compound & space group & functional & elastic constant C$_{44}$ [GPa] & isotropic Poisson ratio (VRH) & polycrystalline P-wave velocity [km/s] & polycrystalline shear wave velocity [km/s] & Debye temperature derived from elastic moduli [K] \\
\hline
ZnIn$_4$P$_4$S & R3m & PET-OMat-S (machine-learned potential) & 25.93 & 0.282 & 4.692 & 2.583 & 291.7 \\